First-principles data

formula; case; theory; remark; result
perovskite-structured SrTiO₃; (111) film clamped to the lattice of SrNbO3, space group Cc, pseudocubic axes a ≤ b ≤ c, single domain at 0 K and fixed strain; LDA; "the same calculation in r2SCAN+rVV10 missed its lab check; the cell is polar, so this may be a frozen ferroelectric's response; omits the quantum motion that keeps real SrTiO3 non-polar"; "lowest principal static k-value 72.4; second-largest eigenvalue of the total (electronic + ionic) dielectric tensor 92.7; static relative permittivity εr (maximum principal value) 280"
SrTiO₃ perovskite (1 Sc replacing Ti, 1 H interstitial, 8-f.u. cell); lowest-energy configuration found, zero stress, space group P1, pseudocubic axes a ≤ b ≤ c, single-domain response at 0 K and constant strain; r²SCAN+rVV10 with PBEsol's Born charges and ε∞; "this method missed its lab check; a very soft mode makes the permittivity uncertain along one axis; the cell is polar, so this may be a frozen ferroelectric's response; omits the quantum motion that keeps real SrTiO3 non-polar"; "lowest principal static k-value 60.1; second-largest eigenvalue of the total (electronic + ionic) dielectric tensor 123; static relative permittivity εr (maximum principal value) 620"
a (110) superlattice of perovskite SrTiO3 and BaTiO3; 2 and 2 cation planes in turn, stress-free, space group Pc, pseudocubic axes a ≤ b, single domain at 0 K and fixed strain; LDA; "the same calculation in r2SCAN+rVV10 missed its lab check; the cell is polar, so this may be a frozen ferroelectric's response; omits the quantum motion that keeps real SrTiO3 non-polar"; "lowest principal static k-value 123; second-largest eigenvalue of the total (electronic + ionic) dielectric tensor 203; static relative permittivity εr (maximum principal value) 443"
rutile TiO₂ codoped with 2 Ga_Ti and 1 W_Ti per 8 f.u.; lowest arrangement found, stress-free, space group C2/m, the ideal rutile cell's axes a ≤ b, single domain at 0 K and fixed strain; LDA; "the same calculation in r2SCAN+rVV10 missed its lab check; a very soft mode makes the permittivity uncertain along one axis; functionals disagree over twofold along one direction; functionals disagree on whether it's polar; its symmetry isn't settled; undoped rutile TiO2 comes out much too soft"; "lowest principal static k-value 66.0; second-largest eigenvalue of the total (electronic + ionic) dielectric tensor 208; lower bound on the highest principal static permittivity 500"
rutile-type TiO₂ with 1 S substituted for O per 8 formula units; stress-free, space group Cm, the ideal rutile cell's axes a ≤ b, single domain at 0 K and fixed strain; r²SCAN+rVV10 with PBEsol's Born charges and ε∞; "this method missed its lab check; the cell is polar, so this may be a frozen ferroelectric's response; undoped rutile TiO2 comes out much too soft"; "lowest principal static k-value 31.7; second-largest eigenvalue of the total (electronic + ionic) dielectric tensor 104; static relative permittivity εr (maximum principal value) 104"
perovskite-type SrTiO₃ in which germanium replaces 1 of the titanium atoms in 8 formula units; zero-stress R3̄ structure, apc ≤ bpc ≤ cpc, single domain, fixed strain, T = 0 K; LDA; "the same calculation in r2SCAN+rVV10 missed its lab check; functionals disagree over twofold along one direction; functionals disagree on whether it's polar; its symmetry isn't settled; omits the quantum motion that keeps real SrTiO3 non-polar"; "lowest principal static k-value 225; second-largest eigenvalue of the total (electronic + ionic) dielectric tensor 225; static relative permittivity εr (maximum principal value) 303"
(Ta, N) co-doped rutile TiO₂ with 1 Ta replacing Ti and 1 N replacing O in 8 formula units; stress-free monoclinic cell (Cm), most stable ordering examined, axes of the rutile prototype with a ≤ b, constant-strain values for one domain at 0 K; LDA; "the same calculation in r2SCAN+rVV10 missed its lab check; undoped rutile TiO2 comes out much too soft"; "lowest principal static k-value 114; second-largest eigenvalue of the total (electronic + ionic) dielectric tensor 126; static relative permittivity εr (maximum principal value) 165"
(110)-oriented SrTiO₃/LaAlO₃ perovskite superlattice; 3 and 1 cation planes in turn, stress-free, space group P21/m, pseudocubic axes a ≤ b, single domain at 0 K and fixed strain; LDA; "the same calculation in r2SCAN+rVV10 missed its lab check; omits the quantum motion that keeps real SrTiO3 non-polar"; "lowest principal static k-value 62.6; second-largest eigenvalue of the total (electronic + ionic) dielectric tensor 77.8; static relative permittivity εr (maximum principal value) 115"
rutile-type TiO₂ with 4 Zr substituted for Ti per 8 formula units; single SQS, relaxed to zero stress, space group Cm, ideal rutile axes a ≤ b, single domain, 0 K, constant strain; r²SCAN+rVV10 with PBEsol's Born charges and ε∞; "this method missed its lab check; the cell is polar, so this may be a frozen ferroelectric's response; its symmetry isn't settled; undoped rutile TiO2 comes out much too soft"; "lowest principal static k-value 44.4; second-largest eigenvalue of the total (electronic + ionic) dielectric tensor 133; lower bound on the highest principal static permittivity 920"
Ruddlesden–Popper (RP) compound Sr₄Ti₃O₁₀; (001) film at -0.5% biaxial strain, space group Cmce, the ideal Ruddlesden-Popper cell's axes a ≤ b, single domain at 0 K and fixed strain; LDA; the same calculation in r2SCAN+rVV10 missed its lab check; "lowest principal static k-value 37.5; second-largest eigenvalue of the total (electronic + ionic) dielectric tensor 133; static relative permittivity εr (maximum principal value) 139"
a (100) superlattice of rutile TiO2 and ZrO2; 1 and 3 cation planes in turn, stress-free, space group P2, the ideal rutile cell's axes, single domain at 0 K and fixed strain; r²SCAN+rVV10 with PBEsol's Born charges and ε∞; "this method missed its lab check; the cell is polar, so this may be a frozen ferroelectric's response; undoped rutile TiO2 comes out much too soft"; "lowest principal static k-value 30.5; second-largest eigenvalue of the total (electronic + ionic) dielectric tensor 35.8; static relative permittivity εr (maximum principal value) 38.5"
perovskite-type BaTiO₃ in which tin replaces 5 of the titanium atoms in 8 formula units; one quasi-random cell, stress-free, space group Amm2, pseudocubic axes a ≤ b ≤ c, single domain at 0 K and fixed strain; LDA; the same calculation in r2SCAN+rVV10 missed its lab check; "lowest principal static k-value 25.3; second-largest eigenvalue of the total (electronic + ionic) dielectric tensor 27.3; static relative permittivity εr (maximum principal value) 27.9"
a (001) superlattice of anatase TiO2 and SiO2; 2 and 2 cation planes in turn, stress-free, space group P21/m, the ideal anatase cell's axes a ≤ b, single domain at 0 K and fixed strain; PBEsol; the same calculation in r2SCAN+rVV10 missed its lab check; "lowest principal static k-value 10.5; second-largest eigenvalue of the total (electronic + ionic) dielectric tensor 15.8; static relative permittivity εr (maximum principal value) 17.2"
TiO₂ (rutile); (101) film strained 25% of the way to the lattice of RuO2, space group P21/c, the ideal rutile cell's axes, single domain at 0 K and fixed strain; r²SCAN+rVV10 with PBEsol's Born charges and ε∞; "this method missed its lab check; functionals disagree over twofold along one direction; undoped rutile TiO2 comes out much too soft"; "lowest principal static k-value 226; second-largest eigenvalue of the total (electronic + ionic) dielectric tensor 251; static relative permittivity εr (maximum principal value) 383"
perovskite SrTiO₃ with 1 Mg substituting for Ti and 1 O vacancy per 8 formula units; stress-free Pm cell, most stable ordering found, pseudocubic frame with a ≤ b ≤ c, single-domain state at 0 K, strain held fixed; LDA; "the same calculation in r2SCAN+rVV10 missed its lab check; functionals disagree over twofold along one direction; the cell is polar, so this may be a frozen ferroelectric's response; omits the quantum motion that keeps real SrTiO3 non-polar"; "lowest principal static k-value 134; second-largest eigenvalue of the total (electronic + ionic) dielectric tensor 146; static relative permittivity εr (maximum principal value) 164"
rutile cell of 8 TiO₂ formula units with 2 Ti replaced with Sc and 2 H inserted interstitially; lowest-energy ordering found, stress-free lattice, symmetry P1, ideal rutile axes chosen so that a ≤ b, single domain, mechanically clamped response at 0 K; r²SCAN+rVV10 with PBEsol's Born charges and ε∞; "this method missed its lab check; undoped rutile TiO2 comes out much too soft"; "lowest principal static k-value 38.2; second-largest eigenvalue of the total (electronic + ionic) dielectric tensor 40.2; static relative permittivity εr (maximum principal value) 47.5"
rutile TiO₂ codoped with 1 Mg_Ti and 2 Ta_Ti per 16 f.u.; stress-free monoclinic cell (Cm), most stable ordering examined, axes of the rutile prototype with a ≤ b, constant-strain values for one domain at 0 K; PBEsol; "the same calculation in r2SCAN+rVV10 missed its lab check; the rutile cell can't hold a distortion that may lower it; functionals disagree on how polar it is; the cell is polar, so this may be a frozen ferroelectric's response; undoped rutile TiO2 comes out much too soft"; "lowest principal static k-value 162; second-largest eigenvalue of the total (electronic + ionic) dielectric tensor 202; static relative permittivity εr (maximum principal value) 238"
perovskite SrTiO₃:La,Al (1 La_Sr + 1 Al_Ti per 4 f.u.); lowest-energy config. found, film: (001), biaxial strain: 0%, SG P1, axes: pseudocubic with a ≤ b, single domain, const. strain, T = 0 K; r²SCAN+rVV10 with PBEsol's Born charges and ε∞; "this method missed its lab check; for one orientation of the dopants; the cell is polar, so this may be a frozen ferroelectric's response; omits the quantum motion that keeps real SrTiO3 non-polar"; "lowest principal static k-value 60.3; second-largest eigenvalue of the total (electronic + ionic) dielectric tensor 107; static relative permittivity εr (maximum principal value) 301"
rutile TiO₂–SnO₂ with (110) superlattice ordering; alternating 2 and 2 cation planes, relaxed to zero stress, space group P1̄, ideal rutile axes with a ≤ b, single-domain response at constant strain and 0 K; PBEsol; "the same calculation in r2SCAN+rVV10 missed its lab check; undoped rutile TiO2 comes out much too soft"; "lowest principal static k-value 18.6; second-largest eigenvalue of the total (electronic + ionic) dielectric tensor 24.7; static relative permittivity εr (maximum principal value) 89.0"
(Ba, F) co-doped rutile TiO₂ with 1 Ba replacing Ti and 2 F replacing O in 16 formula units; lowest-energy ordering found, stress-free lattice, symmetry P1, ideal rutile axes chosen so that a ≤ b, single domain, mechanically clamped response at 0 K; LDA; "the same calculation in r2SCAN+rVV10 missed its lab check; the rutile cell is partly reconstructed; the rutile cell can't hold a distortion that may lower it; the cell is polar, so this may be a frozen ferroelectric's response; undoped rutile TiO2 comes out much too soft"; "lowest principal static k-value 70.1; second-largest eigenvalue of the total (electronic + ionic) dielectric tensor 111; static relative permittivity εr (maximum principal value) 263"
perovskite-structured SrTiO₃; (111) film at 0% biaxial strain, space group Cc, pseudocubic axes a ≤ b ≤ c, single domain at 0 K and fixed strain; PBEsol; "the same calculation in r2SCAN+rVV10 missed its lab check; functionals disagree over twofold along one direction; functionals disagree on whether it's polar; the cell is polar, so this may be a frozen ferroelectric's response; its symmetry isn't settled; omits the quantum motion that keeps real SrTiO3 non-polar"; "lowest principal static k-value 161; second-largest eigenvalue of the total (electronic + ionic) dielectric tensor 351; static relative permittivity εr (maximum principal value) 396"
rutile-type TiO₂ with 5 Sn substituted for Ti per 8 formula units; one quasi-random cell, stress-free, space group Imm2, the ideal rutile cell's axes a ≤ b, single domain at 0 K and fixed strain; r²SCAN+rVV10 with PBEsol's Born charges and ε∞; "this method missed its lab check; the cell is polar, so this may be a frozen ferroelectric's response; undoped rutile TiO2 comes out much too soft"; "lowest principal static k-value 24.6; second-largest eigenvalue of the total (electronic + ionic) dielectric tensor 25.0; static relative permittivity εr (maximum principal value) 41.7"
perovskite-structured LaYO₃; Pnma symmetry, zero-stress reference cell, pseudo-cubic basis c ≥ b ≥ a, single domain, fixed-cell response at 0 K; r²SCAN+rVV10 with PBEsol's Born charges and ε∞; -; "lowest principal static k-value 28.5; second-largest eigenvalue of the total (electronic + ionic) dielectric tensor 31.9; static relative permittivity εr (maximum principal value) 55.0"
perovskite-type SrTiO₃ in which barium replaces 3 of the strontium atoms in 4 formula units; lowest arrangement found, (111) film at -2% biaxial strain, space group Pm, pseudocubic axes a ≤ b ≤ c, single domain at 0 K and fixed strain; PBEsol; "the same calculation in r2SCAN+rVV10 missed its lab check; functionals disagree over twofold along one direction; functionals disagree on how polar it is; for one orientation of the dopants; the cell is polar, so this may be a frozen ferroelectric's response; omits the quantum motion that keeps real SrTiO3 non-polar"; "lowest principal static k-value 80.8; second-largest eigenvalue of the total (electronic + ionic) dielectric tensor 110; static relative permittivity εr (maximum principal value) 114"